| crystal | case | functional | remark | Gibbs energy of reaction at 300 °C and 1 bar [kJ/mol] | Gibbs energy of reaction at 400 °C and 1 bar [kJ/mol] |
|---|---|---|---|---|---|
| gas-phase reaction Al(CH3CH(CH3)O)(CH3)2 + Si(O)(OSiH3)2 → Al(OSi(OSiH3)2(OCH(CH3)2))(CH3)2 | second reactant: a molecular model of a silanone, which is an Si=O; surface modeled: silica | ωB97M-V//ωB97X-D3(BJ) | not checked against measurements; the new group bends back onto the metal, which a surface may not allow; the bond is only partly broken in the product | -235.6 | -214.1 |